crystal; case; functional; remark; initial-state ΔBE(O 1s) vs. the O mean in the defect-free film [eV]; initial-state ΔBE(O 1s) vs. the same atom without the defect [eV]
amorphous InGaZnO4 of low density (5.53 g/cm³); "O atom (bonded to 1 In, 1 Ga and 1 Zn; 2.50 Å from the defect) at an O vacancy holding two H (charge +2; as one H on metal and a hydroxyl; the missing O was bonded to 1 In and 2 Ga; nearest metals Ga at 1.7 Å, In at 2.2 Å, Ga at 2.5 Å, Zn at 3.0 Å and Ga at 3.5 Å)"; DFT-r2SCAN; "not checked against measurements; a learned potential made the glass; without the cell's charged background, about 0.2 eV higher per unit of positive charge; with the core hole its sign may differ"; 0.27; 0.76